Simulation summary

1. MoRuAl4 in Cmmm, (100) surface, 4.5 Å film: DFT-PBE surface formation energy 1.61 J/m^2